Task: estimate the HSE06 ΔSCF on r2SCAN+rVV10 geometries result for an O atom (in a molecule with no bond to the surface; bonded to C and Si; one of 3 alike) of intact adsorbed (3-aminopropyl)triethoxysilane on amorphous SiO$_2$ with a surface Si-CH$_3$ density of 4.1 nm⁻² (coverage 0.69 per nm²) (remark: its lab check passed, but had no case like this; one small patch, and a learned potential made the glass).
Answer: E$_B$(O 1s) (adsorbate-free surface E$_{vac}$ = 0, calibrated to one experimental line) 536.92 eV and O 1s relative binding energy (substrate line set to zero) -0.36 eV